DFT results

r2SCAN+rVV10 run on Pb0.486Sn0.514Te (Fm-3m, No. 225), disordered solid solution finished: avg. NN spacing (Pb–Te) = 3.23 Å, avg. NN spacing (Sn–Te) = 3.19 Å
DFT-HSE06 run on PdSiS3(100) surface (C2/m, No. 12), S termination above S and Pd, from the bulk band edges finished: ionization energy = 6.73 eV
DFT-r2SCAN run on PtNa2C2(11-20) surface (P-3m1, No. 164), PtNa2C2 termination above PtNa2C2 finished: surface relaxation Δz of the outer Na atoms (relative to the slab center, outward positive) = -0.15 Å, surface relaxation Δz of the outer Pt atoms (relative to the slab center, outward positive) = -0.01 Å, surface relaxation Δz of the outer C atoms (relative to the slab center, outward positive) = -0.02 Å
PBE0 run on m-zirconium dioxide, C_{O}-Ga_{Zr} finished: (3+/2+) thermodynamic transition level above the valence band edge = 3.52 eV, (2+/1+) thermodynamic transition level above the valence band edge = 3.57 eV, (1+/3-) thermodynamic transition level above the valence band edge = 3.84 eV